Calculated properties

Compound & Symmetry & Case & Theory & Result \\
\hline
GeO & - & two-dimensional crystal & DFT-LDA & conduction band minimum below the vacuum level 3.14 eV \\
Ru2ZnSi (ruthenium zinc silicide) & #123 & (110) face, 4.1 Å thick film & PET-OMat-S (machine-learned potential) & surface energy 1.95 J/m² \\